DFT results

NbNi4Co (space group F-43m); PBEsol; B_0: 235 GPa